{"compound": "amorphous SiO2 surface model (OH coverage = 4.1 nm⁻²)", "system": "band of the bend of OH bonded to Si (mixed with the antisymmetric Si-O stretch of O bonded to two Si; the higher in wavenumber of 2 such; one mode per cell) at the reacting site before the step O-H* + O-SiH3* → (O)2SiH2* + H2 (earlier: SiH3(NiPr2) binds at O-H and loses NiPr2 as HNiPr2), simulation cell of 1.5 nm²", "method": "rev-vdW-DF2", "remark": "such values missed their lab check in r2SCAN+rVV10; one small patch, and a learned potential made the glass", "harmonic vibrational frequency [cm⁻¹]": 1108}